Calculated properties

At the DFT-PBEsol level, Co6Nb6Ta (R-3m) shows a volume of 13.9 Å³ per atom.
According to PBEsol+DMFT, a neutral vanadium-on-Ta antisite (site 2 of 2) in N5Ta4V (P-6m2) (cell size N_atoms = 40) has a largest lasting moment of a d shell in the paramagnet of 0.053 μB and a largest instantaneous moment of a d shell of 1.691 μB.
According to HISS, AuLa3Zn2 (P4/mmm) has a calculated band gap of 0.00 eV.
According to r2SCAN+D3(BJ), the (11-20) facet of Cl6LiRbSn (P312) (13.0 Å slab) has a calculated smallest direct gap of 1.832 eV.
According to DFT-r2SCAN, the (100) facet of InPtRhSc (I-4m2) (8.5 Å slab) has a density of states within about 0.2 eV of the Fermi level of 0.402 states/eV per atom.
According to HLE16, Sn3Si2GeN8 (Cm) has a mean electronic relative permittivity of 6.155 and a long-wavelength refractive index (mean over directions) of 2.481.
According to r2SCAN+SOC, La substituting for Ca (next to 4 Au and 3 Pt) in Ca2PtAu (Amm2) (1 in 12) has a density of states within about 0.4 eV of the Fermi level of 0.418 states/eV per atom.
According to DFT-HSE06, a Nb_S center in tavorite FFeLiO4S (P-1) (sublattice concentration 1/4) has a calculated gap between filled and empty levels of 0.160 eV, a net spin moment of the cell of 1 μB and a largest spin moment on one atom of 4.118 μB.
At the PBEsol+DMFT level, CoInSb (F-43m) shows a largest lasting moment of a d shell in the paramagnet of 0.177 μB and a largest instantaneous moment of a d shell of 1.347 μB.
At the MACE-MPA-0 (machine-learned potential) level, a Se_O center (6-fold site) in A-type La2O3 (sublattice concentration 1/18) shows a substitution energy of 3.00 eV.
According to BEEF-vdW, CuHf4Rh (P4/mmm) has a density of states within about 0.2 eV of the Fermi level of 0.598 states/eV per atom.
According to r2SCAN+SOC, C3MoY3 (Cmcm) has a formation energy of -0.52 eV per atom.
At the BEEF-vdW level, the (110) facet of Mo2RhTi2 (I4/mmm) (4.4 Å slab) (remark: doubtful: it includes the strain energy of another functional's geometry) shows a surface energy of 2.41 J/m².
At the DFT-r2SCAN level, Sc substituting for Zr (site 1 of 2) in Zr4TiC5 (C2/m) (1 in 12) shows a density of states within about 0.4 eV of the Fermi level of 0.168 states/eV per atom.
At the DFT-r2SCAN level, Ga2SeS4 (I4/m) shows a volume of 22.2 Å³ per atom.
According to DFT-HSE06, CGe3Si2Sn2 (Cmm2) has a density of states within about 0.4 eV of the Fermi level of 0.014 states/eV per atom.
According to DFT-PBEsol, the (11-20) facet of BaInO6Te (P312) (8.2 Å slab) has a density of states within about 0.2 eV of the Fermi level of 1.053 states/eV per atom.
According to DFT-HSE06, the (010) facet of In3Ni5Sn2 (Cmcm) (12.7 Å slab) has a work function of 4.54 eV.
At the DFT (LDA) level, a neutral V_As center (site 1 of 3) in Al5As5GaP (R3) (cell size N_atoms = 24) shows a calculated gap between filled and empty levels of 0.000 eV.
According to HSE12s, the (11-20) facet of AsCNbZr (P-3m1) (8.4 Å slab) has a calculated band gap of 0.00 eV.
At the DFT-r2SCAN level, the (110) facet of Ba2Pt3 (Cmce) (4.9 Å slab) shows an ionization potential of 3.10 eV.
At the DFT-r2SCAN level, Mo3Al4 (I4/mmm) shows a volume of 15.2 Å³ per atom.
According to MACE-MPA-0 (machine-learned potential), a neutral V_Zn center (site 1 of 2) in CdS2Zn (Pmm2) (24-atom simulation cell, with respect to the elemental phases) has a formation energy of 3.48 eV.
At the SCAN0 level, an Au_Ag center in AgBHg2Se4 (I-4) (sublattice concentration 1/4) shows a calculated widest gap near the Fermi level of 1.126 eV and a calculated gap between filled and empty levels of 1.126 eV.